Calculated properties

## diffusion of the pair of substitutional S and a vacancy on Si sites along the coincidence interface of tetragonal WSi2(110) with Ti-terminated TiN(111), 4:9 heterointerface supercell, azimuthal angle 0.2°, misfit strain of 1.2% and 0.4% accommodated in TiN
RPBE results
remark: the same calculation in r2SCAN missed its lab check; an idealized interface
E_seg relative to the same defect in bulk WSi2 (negative = bound): -1.85 eV